intermediate of the gas-phase ligand exchange Ru(CH3)Cp(CO)2 + GeH4 → RuHCp(CO)2 + GeH3CH3, singlet state, reacting bonds present: old Ru–C and new Ru–H only by ωB97X-D3(BJ) => Ru-C distance (bond that the reaction breaks) 2.19 Å, Ru-C Mayer bond order (bond that the reaction breaks) 0.78, Ge-H distance (bond that the reaction breaks) 2.08 Å, Ge-H Mayer bond order (bond that the reaction breaks) 0.14, Ru-H distance (bond that the reaction forms) 1.56 Å, Ru-H Mayer bond order (bond that the reaction forms) 0.77
ligand-exchange pathway from RuO(CH3)2F2 + Al(CH3)3 to RuO(CH3)3F + Al(CH3)2F in the gas phase by ωB97X-D3(BJ) => Ru-C distance (new bond in the first product) 2.06 Å, Ru-C Mayer bond order (new bond in the first product) 0.98, Hirshfeld charge on the Ru in the first product 0.71 e, Al-F distance (new bond in the second product) 1.67 Å, Al-F Mayer bond order (new bond in the second product) 1.06, Hirshfeld charge on the Al in the second product 0.65 e